Formula & Space group & Case & Functional & Remark & Result \\
\hline
cubic Mo$_3$Si & Pm$\bar{3}$n, No. 223 & diffusion of interstitial fluorine, at the highest-energy saddle point for 3D diffusion, F coordinated by 3 Mo and 2 Si & r2SCAN meta-GGA & rough, from a coarse k-mesh & trace of the relaxation volume tensor 11.8 Å^3 \\
tetragonal Zr$_2$Si & I4/mcm, No. 140 & zirconium-on-silicon antisite defect & r2SCAN meta-GGA & - & relaxation volume V$_{rel}$ calculated with a supercell of 96 lattice sites 11.4 Å^3 \\
β-Si3N4 & P63/m & interstitial Au, in its lowest form at each charge & DD-r²SCAN & not checked against measurements & Ω$_{rel}$ for q = -1 with E$_F$ at the valence-band maximum 5.3 Å^3; relaxation volume of the defect with charge -1, electron chemical potential at the CBM 3.1 Å^3; formation energy shift per percent of tensile biaxial (001) strain, q = -1, at E$_F$ = E$_V$ -167 meV/%; first derivative of the defect formation energy with respect to tensile strain, [100] uniaxial stress, q = -1, Fermi level pinned at the top of the valence band -48 meV/% \\
diamond cubic Si & - & carbon interstitial defect, ground-state configuration in each charge state & DD-r²SCAN & - & Ω$_{rel}$ for q = +1 with E$_F$ at the valence-band maximum 9.6 Å^3; relaxation volume of the defect with charge +1, electron chemical potential at the CBM 6.8 Å^3; lowest (most negative or least positive) strain derivative of the formation energy among defect orientations, (001) biaxial tension, charge state +1, Fermi level at the valence band maximum -154 meV/%; (dE_f/dε_∥)_max over orientations, (001) biaxial strain, tension positive, q = +1, E$_F$ = E$_{VBM}$ 83 meV/%; lowest slope of formation energy vs. tensile strain among defect orientations, uniaxial stress along [110], charge +1, Fermi level at the valence band maximum -72 meV/%; maximum strain derivative of the defect formation energy over orientations, uniaxial tension along [110], charge state +1, Fermi level at the VBM 92 meV/% \\
4H-SiC & - & silicon-site yttrium, ground-state configuration in each charge state & DD-r²SCAN & not checked against measurements & defect relaxation volume for q = 0 14.1 Å^3; formation energy sensitivity to equibiaxial tensile strain in the (001) plane for the defect with charge 0, ∂E$_{form}$/∂ε -429 meV/%; strain sensitivity of the defect formation energy under [100] uniaxial tensile stress, signed minimum over orientations (q = 0) -176 meV/%; strain sensitivity of the defect formation energy under [100] uniaxial tensile stress, signed maximum over orientations (q = 0) -161 meV/% \\
diamond-cubic Ge & Fd$\bar{3}$m, No. 227 & zinc interstitial defect, ground-state configuration in each charge state & DD-r²SCAN & - & Ω$_{rel}$ for q = +2 with E$_F$ at the valence-band maximum 16.9 Å^3; relaxation volume of the defect with charge +2, electron chemical potential at the CBM 32.4 Å^3; formation energy shift per percent of tensile biaxial (001) strain, q = +2, at E$_F$ = E$_V$ -101 meV/%; first derivative of the defect formation energy with respect to tensile strain, [110] uniaxial stress, q = +2, Fermi level pinned at the top of the valence band -50 meV/% \\
cubic Al & Fm$\bar{3}$m, No. 225 & tin-vacancy complex, at the energy minimum of the migration path & DFT (PBEsol) & this method missed its lab check & trace of the relaxation volume tensor 5.0 Å^3 \\
alpha-Al2O3 & R-3c & Mg on Al's site next to interstitial H, in its lowest form at each charge & r2SCAN meta-GGA & not checked against measurements & Ω$_{rel}$ for q = +2 with E$_F$ at the valence-band maximum 9.7 Å^3; relaxation volume of the defect with charge +2, electron chemical potential at the CBM 25.6 Å^3 \\
monoclinic HfO$_2$ & - & hafnium-site tungsten, ground-state configuration in each charge state & HSE06 hybrid DFT & not checked against measurements & defect relaxation volume for q = 0 -2.8 Å^3 \\
monoclinic ZnGaInO$_4$ & P2/m, No. 10 & complex formed by indium-site tungsten and a gallium vacancy defect, cation-ordered supercell, global-minimum configuration found per charge state & DD-r²SCAN & not checked against measurements & Ω$_{rel}$ for q = +2 with E$_F$ at the valence-band maximum 5.2 Å^3; relaxation volume of the defect with charge +2, electron chemical potential at the CBM 12.6 Å^3 \\
trigonal Al$_3$Ni$_2$ & P$\bar{3}$m1, No. 164 & chlorine interstitial defect & r2SCAN meta-GGA & a host atom left its site as it relaxed & relaxation volume V$_{rel}$ calculated with a supercell of 180 lattice sites 16.1 Å^3; distance from the point-defect atom to the closest aluminum atom 2.16 angstrom; Bader charge on the Cl point-defect atom -1.16 e \\
diamond (C) & - & gallium-vacancy complex, at the energy minimum of the migration path & DFT (PBEsol) & depends on the cell's size; the same calculation in r2SCAN missed its lab check & Ω$_{rel}$ for q = -2 with E$_F$ at the valence-band maximum 5.7 Å^3; relaxation volume of the defect with charge -2, electron chemical potential at the CBM 4.1 Å^3 \\
rock-salt MgO & - & complex formed by magnesium-site boron and a magnesium vacancy defect, ground-state configuration in each charge state & HSE06 hybrid DFT & not checked against measurements & defect relaxation volume for q = 0 1.5 Å^3 \\
Al3Sc & Pm-3m & Cu on Sc's site & r2SCAN meta-GGA & - & relaxation volume V$_{rel}$ calculated with a supercell of 216 lattice sites -4.4 Å^3; distance from the point-defect atom to the closest aluminum atom 2.55 angstrom; off-center displacement of the Cu defect atom 0.50 angstrom; Bader charge on the Cu point-defect atom -0.96 e \\
beta-Ga$_2$O$_3$ & - & gallium-site phosphorus, ground-state configuration in each charge state & DD-r²SCAN & not checked against measurements & Ω$_{rel}$ for q = +2 with E$_F$ at the valence-band maximum -2.3 Å^3; relaxation volume of the defect with charge +2, electron chemical potential at the CBM 12.1 Å^3; formation energy shift per percent of tensile biaxial (001) strain, q = +2, at E$_F$ = E$_V$ 45 meV/%; first derivative of the defect formation energy with respect to tensile strain, [100] uniaxial stress, q = +2, Fermi level pinned at the top of the valence band -16 meV/% \\
hexagonal AlV$_2$C & P6$_3$/mmc, No. 194 & one H atom captured by the Al monovacancy, H coordinated by 3 V & r2SCAN meta-GGA & rough, from a coarse k-mesh & trace of the relaxation volume tensor -1.1 Å^3 \\
HfZrO4 & Pc & Si on Hf's site, an ordered alloy, in its lowest form at each charge & HSE06 hybrid DFT & not checked against measurements & defect relaxation volume for q = 0 6.7 Å^3; formation energy sensitivity to equibiaxial tensile strain in the (001) plane for the defect with charge 0, ∂E$_{form}$/∂ε -133 meV/%; dE_f/dε (uniaxial stress ∥ [100], tensile ε > 0, q = 0) -67 meV/% \\
B2 AlRu & - & ruthenium-site rhodium & r2SCAN meta-GGA & not checked against measurements & trace of the relaxation volume tensor -0.2 Å^3; slope of the defect formation energy versus biaxial strain in the (001) plane (tensile positive) 4 meV/%; ∂E$_{form}$/∂ε for [100] uniaxial loading with free lateral relaxation, tensile strain positive 1 meV/% \\
hcp Ru & P63/mmc & Re on Ru's site & r2SCAN meta-GGA & the same calculation in PBEsol missed its lab check & trace of the relaxation volume tensor 1.1 Å^3; slope of the defect formation energy versus biaxial strain in the (001) plane (tensile positive) -30 meV/%; ∂E$_{form}$/∂ε for [100] uniaxial loading with free lateral relaxation, tensile strain positive -11 meV/% \\
w-AlN & - & complex formed by nitrogen-site phosphorus and a nitrogen vacancy defect, at the energy minimum of the migration path & HSE06 hybrid DFT & a rival form or path lies close; not checked against measurements & Ω$_{rel}$ for q = +1 with E$_F$ at the valence-band maximum 13.6 Å^3; relaxation volume of the defect with charge +1, electron chemical potential at the CBM 20.6 Å^3 \\
bixbyite Y$_2$O$_3$ & - & complex formed by interstitial oxygen and interstitial oxygen, ground-state configuration in each charge state & r2SCAN meta-GGA & the pair may not be bound; not checked against measurements & Ω$_{rel}$ for q = +2 with E$_F$ at the valence-band maximum 18.4 Å^3; relaxation volume of the defect with charge +2, electron chemical potential at the CBM 27.1 Å^3 \\
orthorhombic Si$_2$N$_2$O & Cmc2$_1$, No. 36 & oxygen vacancy defect, ground-state configuration in each charge state & HSE06 hybrid DFT & not checked against measurements & Ω$_{rel}$ for q = +2 with E$_F$ at the valence-band maximum 3.6 Å^3; relaxation volume of the defect with charge +2, electron chemical potential at the CBM 22.1 Å^3; formation energy shift per percent of tensile biaxial (001) strain, q = +2, at E$_F$ = E$_V$ -39 meV/%; first derivative of the defect formation energy with respect to tensile strain, [100] uniaxial stress, q = +2, Fermi level pinned at the top of the valence band 58 meV/% \\
hcp Co & P63/mmc & Mo on Co's site next to a vacancy of Co, in the lowest form on its migration path & DFT (PBEsol) & a rival form or path lies close; the same calculation in RPBE missed its lab check & trace of the relaxation volume tensor -1.0 Å^3 \\
cubic Ta & Im$\bar{3}$m, No. 229 & substitutional zinc impurity & r2SCAN meta-GGA & the same calculation in PBEsol missed its lab check & trace of the relaxation volume tensor -3.4 Å^3; slope of the defect formation energy versus biaxial strain in the (110) plane (tensile positive) 41 meV/%; ∂E$_{form}$/∂ε for [100] uniaxial loading with free lateral relaxation, tensile strain positive 11 meV/% \\